crystal & system & functional & remark & -1/-2 trap level above the In$_{0.5}$Ga$_{0.5}$As valence band edge [eV] & E$_{C}$ − E$_{t}$ (-1/-2, In$_{0.5}$Ga$_{0.5}$As) [eV] & (-1/-2) charge transition level above the VBM of amorphous Al$_{2}$O$_{3}$ [eV] & (-1/-2) charge transition level below the CBM of amorphous Al$_{2}$O$_{3}$ [eV] & -2/-3 trap level above the In$_{0.5}$Ga$_{0.5}$As valence band edge [eV] & E$_{C}$ − E$_{t}$ (-2/-3, In$_{0.5}$Ga$_{0.5}$As) [eV] \\
\hline
a Ga vacancy near the interface of Al2O3 on As-terminated In0.5Ga0.5As(001) & 2.4 Å into the In0.5Ga0.5As from interface 1, the upper As-terminated (001) face of In0.5Ga0.5As against Al2O3, at a site bonded to 4 As & hybrid DFT (HSE06) & one site in one model; one charge is only metastable; includes a wider rearrangement of the stack; the carrier is trapped on other atoms nearby; not converged with the cell's size; this method missed its lab check & 0.95 & -0.43 & 5.02 & 0.42 & 0.59 & -0.07 \\